DFT results

a collision-limit estimate on ωB97M(2)//PBE0-D3(BJ) gives the gas-phase reaction Ti(OH)(OMe)3 → Ti(OMe)3 + OH (remark: not checked against measurements) a log10 k∞ (s⁻¹), upper bound, 200 °C of -30.3, a log10 k∞ (s⁻¹), upper bound, 300 °C of -21.8 and a log10 k∞ (s⁻¹), upper bound, 400 °C of -15.9.

DFT (PBEsol) predicts that the band of the O-H stretch of weakly hydrogen-bonded OH bonded to Si (the higher in wavenumber of 2 such; 2 modes per cell) at the reacting site before the step O-SiMe3* + Si2Cl6 → O-Si(SiCl3)Cl2* + SiMe3Cl (earlier: SiMe3(NMe2) binds at O-H and loses NMe2 as HNMe2; SiCl3 = trichlorosilyl) on (101)-oriented alpha-cristobalite SiO2 with 4.9 Q3 Si-OH surface sites per nm² (in-plane cell area of 1.6 nm²) has an average bond length for the stretching mode of 0.980 Å.

HSE06 hybrid DFT predicts that Fe(Ga) in CuAu-type In0.5Ga0.5As (chemically ordered alloy, most stable configuration at every charge state) (remark: not checked against measurements) has a formation energy change ΔE_form at the VBM for defect charge -1 and a -1.5% hydrostatic change in cell volume of 2 meV, a formation energy change ΔE_form at the VBM for defect charge -1 and a +1.5% hydrostatic change in cell volume of -3 meV, a formation energy at -2% (001) biaxial strain relative to the unstrained crystal, charge state -1, Fermi level at the valence band maximum of -34 meV, a formation energy at +2% (001) biaxial strain relative to the unstrained crystal, charge state -1, Fermi level at the valence band maximum of -23 meV, a strain-induced shift in formation energy, uniaxial stress along tetragonal [100], -1% strain, q = -1, EF = E_VBM of -45 meV and a strain-induced shift in formation energy, uniaxial stress along tetragonal [100], +1% strain, q = -1, EF = E_VBM of -31 meV.

r²SCAN+rVV10 predicts that the reaction Ge-Se + H2S → Ge-SH + H-Se of one molecule with one Ge-Se bond in a-GeSe2 (for one 2.38 Å Ge–Se bond selected for low product energy, attacked Ge coordinated by 4 Se, leaving Se by 2 Ge, Ge–Se–Ge angle 81°) (remark: this method missed its lab check on reaction energies; a learned potential made the glass) has a ΔrG at 25 °C and gas partial pressures of 1 bar each of 0.29 eV, a ΔrG at 400 °C and gas partial pressures of 1 bar each of 0.84 eV and a ΔrG at 900 °C and gas partial pressures of 1 bar each of 1.52 eV.